First-principles data

[optB88-vdW] monoclinic Y2SiS (No. 12): near-Fermi-level density of states (DOS, window half-width ≈ 0.4 eV) = 0.250 states/eV per atom
[DFT-LDA] tetragonal Cs2RuBr2Cl4 (No. 139): near-Fermi-level density of states (DOS, window half-width ≈ 0.4 eV) = 0.496 states/eV per atom, spin polarisation of the electronic states near the Fermi level = -78.14 %, maximum local spin moment = 1.398 μB